Simulation summary

Q: What does r²SCAN give for Ti5CoSn3 (P63/mcm)?
A: The heat of formation is -0.39 eV/atom.

Q: What does r²SCAN give for W4TiB6 (Cmmm)?
A: The plasma frequency is 5.44 eV, the root-mean-square Fermi velocity is 5.79 ×10⁵ m/s, the product of resistivity and mean free path is 10.4 ×10⁻¹⁶ Ω m², the lowest Drude plasma frequency is 4.65 eV, the ωp,max is 5.84 eV and the product of bulk resistivity and mean free path (ρ0λ) along the optimal axis is 8.76 ×10⁻¹⁶ Ω m².